Calculated properties

compound; case; method; remark; result
amorphous indium gallium oxide (2:1 In:Ga) with one O replaced by F; O site originally coordinated by two Ga at 1.87 and 1.89 Å and two In at 2.41 and 2.47 Å; DD-PBE0; "a learned potential made the glass; not checked against measurements; one site in one model; one of its charges may have a lower form; includes a lasting rearrangement of the glass"; transition level below conduction band (+1/-1) -0.20 eV
O interstitial in amorphous In-Ga-Zn-O (In:Ga:Zn = 2:1:3); at a site where it rests at charge 0 as a peroxide ion, with O bonded to Zn at 2.01 Å, Ga at 2.13 Å, Zn at 2.39 Å, and O bonded to Zn at 1.98 Å, Zn at 2.09 Å, In at 2.50 Å; HISS; "a learned potential made the glass; not checked against measurements, and a related check on crystals missed; a single hole may be bound too weakly; one site in one model"; "transition level below conduction band (0/-1) 0.49 eV; transition level above valence band (0/-1) 2.51 eV"
amorphous gallium zinc oxide (1:5 Ga:Zn) with one O replaced by F; 4-site mean, nearest neighbours of the replaced O: 1 Ga, 3 Zn; hybrid DFT (HSE06); "a learned potential made the glass; not checked against measurements; some of its traps are shallow in r2SCAN, and may ionise in a larger cell"; transition level below conduction band (+1/-1) -0.38 eV
amorphous indium zinc oxide (1:2 In:Zn) with one O replaced by F; at an O site originally bonded to Zn at 1.95 Å, In at 2.15 Å, In at 2.23 Å, Zn at 2.46 Å, In at 2.48 Å; hybrid DFT (HSE06); "a learned potential made the glass; not checked against measurements; one site in one model; one of its charges may have a lower form"; transition level below conduction band (+1/-1) -1.71 eV
interstitial H in non-crystalline In-Ti oxide of metal ratio In:Ti = 5:1; sample average; HISS; "a learned potential made the glass; not checked against measurements; single trapped electrons weren't searched, and may be lower in hybrids"; "transition level below conduction band (+1/-1, between each charge's most stable site, counting only the hydride at -1) -0.56 eV; transition level below conduction band (+1/-1, between each charge's most stable site) -0.24 eV"
O interstitial in amorphous In-Ga-Zn-O (In:Ga:Zn = 4:2:3); at a site where it rests at charge 0 as a peroxide ion, with O bonded to In at 2.14 Å, In at 2.25 Å, In at 2.34 Å, and O bonded to In at 2.15 Å; hybrid DFT (HSE06); "a learned potential made the glass; not checked against measurements, and a related check on crystals missed; the RPA puts such levels lower in energy; one site in one model; includes a lasting rearrangement of the glass"; transition level below conduction band (0/-2) 0.63 eV
interstitial O in non-crystalline In-Zn oxide of metal ratio In:Zn = 5:1; site where it relaxes to a peroxide ion at charge 0, O bonded to Zn (2.02 Å), Zn (2.04 Å), In (2.26 Å) and its partner O to In (2.14 Å), In (2.15 Å); DFT (r2SCAN); "a learned potential made the glass; not checked against measurements, and a related check on crystals missed; a single hole may be bound too weakly; one site in one model; includes a lasting rearrangement of the glass"; "transition level below conduction band (0/-1) 0.75 eV; transition level above valence band (0/-1) 0.12 eV"
O interstitial in amorphous In-Ga-Zn-O (In:Ga:Zn = 10:1:1); at a site where it rests at charge 0 as a peroxide ion, with O bonded to Ga at 1.86 Å, In at 2.40 Å, and O bonded to Zn at 2.19 Å, In at 2.20 Å, In at 2.22 Å; DFT (r2SCAN); "a learned potential made the glass; not checked against measurements, and a related check on crystals missed; a single hole may be bound too weakly; one site in one model; a lower form exists"; "transition level below conduction band (-1/-2) 0.47 eV; transition level above valence band (-1/-2) 0.74 eV"
H at an interstitial site in a-SnO2; realization no. 4 of the 156-atom cell; HSE06 (relaxed in HSE06); "a learned potential made the glass; not checked against measurements; the RPA puts such levels lower in energy"; "transition level below conduction band (+1/-1, between each charge's most stable site, counting only the hydride at -1) -1.13 eV; transition level below conduction band (+1/-1, between each charge's most stable site) -0.51 eV"
interstitial H in non-crystalline In-Sn oxide of metal ratio In:Sn = 9:1; realization no. 4 of the 153-atom cell; hybrid DFT (HSE06); "a learned potential made the glass; not checked against measurements; the RPA puts such levels lower in energy"; "transition level below conduction band (+1/-1, between each charge's most stable site, counting only the hydride at -1) -1.36 eV; transition level below conduction band (+1/-1, between each charge's most stable site) -1.14 eV"
interstitial O in non-crystalline In-Ga oxide of metal ratio In:Ga = 3:1; at a site where it rests at charge 0 as a peroxide ion, with O bonded to In at 2.18 Å, In at 2.20 Å, In at 2.37 Å, and O bonded to Ga at 2.14 Å, In at 2.19 Å; HSE06 (relaxed in HSE06); "a learned potential made the glass; not checked against measurements, and a related check on crystals missed; one site in one model"; "transition level below conduction band (-1/-2) 1.32 eV; transition level above valence band (0/-2) 1.79 eV; transition level above valence band (-1/-2) 1.00 eV"
self-trapped holes (a peroxide at charge +2) in amorphous Ga-Zn oxide (Ga:Zn = 1:1); on atoms within a few Å of an O site at the VBM, initially bonded to Ga (1.85 Å), Zn (1.92 Å) and Zn (2.04 Å); HSE06 (relaxed in HSE06); "a learned potential made the glass; not checked against measurements, and a related check on crystals missed; one site in one model; a lower form of another sort isn't counted"; "transition level below conduction band (+2/+1) 1.56 eV; transition level below conduction band (+1/0) 2.58 eV; transition level above valence band (+2/+1) 1.61 eV; transition level above valence band (+1/0) 0.59 eV"